First-principles data

According to CCSD(T)//PBE0-D3(BJ), the gas-phase reaction LaCl3(AsH3) → LaCl3 + AsH3 (remark: not checked against measurements) has a bond-breaking enthalpy at 298 K of 57.1 kJ mol⁻¹.